According to PET-OMat-S (machine-learned potential), IrPtSi<sub>2</sub> (#25) has a volume of 14.4 A^3/atom.